| compound | system | functional | remark | highest filled level relative to the vacuum (on the atom's side) [eV] | lowest empty level relative to the vacuum (on the atom's side) [eV] |
|---|---|---|---|---|---|
| one Mo atom on free-standing monolayer 1H-WS2 with one S vacancy in the upper face | where it lands from above, in a periodic sheet of 80 atoms | r2SCAN+rVV10 | - | -5.20 | -4.55 |
| one Pt atom on defective free-standing monolayer 1H-MoS2 (a single V_S in the upper face) under 2% biaxial tension | adsorbed from above, 80-atom sheet supercell | r2SCAN+rVV10 | - | -5.86 | -4.68 |
| one K atom on free-standing monolayer 1T-PtSe2 with one Pt vacancy | where it lands from above, in a periodic sheet of 47 atoms | r2SCAN+rVV10 | - | -4.08 | -3.78 |
| one Pt atom on free-standing monolayer 1T-ZrS2 with two S vacancies, one in each face and as close as they can be | where it lands, in a periodic sheet of 46 atoms | r2SCAN+rVV10 | - | -5.16 | -5.04 |
| lone rhodium atom on a free-standing one-layer 1H-MoS2 membrane with one vacant S column (two S atoms missing) | adsorption site, 79-atom periodic sheet | r2SCAN+rVV10 | - | -5.65 | -4.96 |
| lone rhenium atom on a free-standing one-layer 1H-WS2 membrane with one vacant S column (two S atoms missing) | adsorption site, 79-atom periodic sheet | r2SCAN+rVV10 | - | -5.33 | -4.20 |
| single Cr atom adsorbed on unsupported monolayer h-BN with an O-substituted B vacancy (3 rim sites occupied by O) | adsorption site, 71-atom periodic sheet | HSE06+rVV10 on r2SCAN+rVV10 geometries | - | -3.34 | -1.72 |
| Na adatom on free-standing single-layer 1T-PtSe2 with a V_Pt monovacancy | adsorbed from above, 47-atom sheet supercell | HSE06+rVV10 on r2SCAN+rVV10 geometries | - | -4.88 | -4.26 |
| one Au atom on a perfect, vacancy-free 1T-PtS2 ML sheet (freestanding) | adsorption site, 48-atom periodic sheet | r2SCAN+rVV10 | the spin state depends on the k-mesh | -5.44 | -5.12 |
| one Ga atom on a perfect, vacancy-free 1T-ZrS2 ML sheet (freestanding) | adsorption site, 48-atom periodic sheet | HSE06+rVV10 on r2SCAN+rVV10 geometries | the spin state depends on the k-mesh | -5.06 | -4.81 |
| one nickel atom on free-standing monolayer 1H-MoSe2 with a vacancy of one molybdenum and all its six selenium neighbours | adsorption site, 74-atom periodic sheet | r2SCAN+rVV10 | - | -5.28 | -4.93 |
| h-BN monolayer, free-standing, with a 21.8° tilt grain boundary of 5- and 7-membered rings with like-atom B-B bonds, and one W atom | adsorbed from above, 96-atom sheet supercell | r2SCAN+rVV10 | the cell has a second, opposite boundary | -4.23 | -2.63 |
| single Pd atom on freestanding pristine monolayer 1H-WSe2 | adsorption site, 81-atom periodic sheet | r2SCAN+rVV10 | - | -5.22 | -3.55 |
| K adatom on freestanding h-BN monolayer with one missing hexagonal ring (six atoms) | adsorption site, 66-atom periodic sheet | HSE06+rVV10 on r2SCAN+rVV10 geometries | - | -4.43 | -2.43 |
| Pb single atom + V_S(top) + V_S(bottom), nearest pair, in free-standing 1T-ZrS2 monolayer | adsorption site, 46-atom periodic sheet | HSE06+rVV10 on r2SCAN+rVV10 geometries | the spin state depends on the k-mesh | -4.99 | -4.66 |
| one Ga atom on free-standing monolayer 1H-WS2 with one S vacancy in the upper face | where it lands from above, in a periodic sheet of 80 atoms | r2SCAN+rVV10 | - | -5.09 | -4.56 |